DFT results

hybrid DFT (HSE06) run on HfZrSi2O8 (I-4m2) finished: computed E_gap = 6.77 eV
DFT-PBEsol run on TiSiC2 (P6_3mc, no. 186), neutral C vacancy (next to 3 Si and 1 Ti), 32-atom supercell (remark: doubtful: the moment doesn't fit the electron count, so bands are partly filled on this k-mesh) finished: net magnetic moment of the simulation cell (spin only) = 0.623 μB, maximum local spin moment = 0.114 μB
DFT-PBEsol run on cobalt metal, film with its surfaces parallel to the (0001) planes, around 12 angstroms thick, outermost cobalt swapped out for palladium finished: DOS near EF (about ±0.2 eV) = 0.883 states/eV per atom, spin polarization near the Fermi level = -57.30 %, maximum local spin moment = 1.779 μB
DFT (r2SCAN) run on RbSrCl3 (P4/mbm, no. 127) finished: formation enthalpy = -2.57 eV atom⁻¹
DFT-PBE run on Sc2InGaO6 (P-3m1), (10-10) surface, 11.7 Å film finished: ionization energy = 5.23 eV
DFT-PBE run on Na3TlTe3 (Pm-3m) (remark: doubtful) finished: DOS near EF (about ±0.4 eV) = 0.489 states/eV per atom
DFT-PBEsol run on TaMoCo2(110) surface (Pmmm, no. 47), 6.5 Å slab finished: DOS near EF (about ±0.2 eV) = 1.286 states/eV per atom
DFT (LDA) run on gallium monosulfide (P-6m2, no. 187), 2D slab, 1 monolayer finished: energy of cleavage = 0.14 J/m²
DFT (LDA) run on copper, neutral O in an interstitial position, 27-atom supercell finished: DOS near EF (about ±0.4 eV) = 0.284 states/eV per atom
DFT-PBEsol run on YGe2NbO8 (I-4), In substituting for Ge (site 1 of 2), 1 in 4 finished: maximum local spin moment = 0.120 μB
DFT (r2SCAN) run on Ba2F2BrCl (P4mm), neutral H interstitial, 24-atom cell finished: computed HOMO-LUMO gap = 2.628 eV
rSCAN run on GaB2N3(100) surface (Imm2, no. 44), 5.4 Å slab finished: ionization energy = 6.10 eV